Simulation summary

[LDA] KEuGeS4 (space group P21): heat of formation = -1.18 eV per atom
[revPBE+D3] CaB6 (space group Pm-3m): heat of formation = -0.42 eV per atom [observed: formation enthalpy -28.6 kcal/mol, or -0.177 eV/atom (298 K)]
[PBEsol] TaCl4 (space group C2/m): heat of formation = -1.38 eV per atom [observed: formation enthalpy -705 kJ/mol (monoclinic, 298 K)]
[r²SCANh] sillenite-type Bi12TiO20: heat of formation = -1.45 eV per atom